RhNiCu (space group P4mm)
functional: PBEsol+SOC
average DOS within approximately ±0.2 eV of the Fermi level: 1.391 states/eV per atom
maximum atom-resolved spin moment: 0.600 Bohr magnetons
largest magnitude of the atomic orbital moment μL: 0.049 Bohr magnetons

Ga2IClBr4 (space group P1)
functional: TASK
electron band mass: 1.18 m₀

LaAuGe2 (space group R-3m)
functional: HSE12s
calculated electronic band gap: 0.00 eV

Rb2MoH4Br2 (space group I4/mmm)
functional: BEEF-vdW
enthalpy of formation: -0.32 eV/atom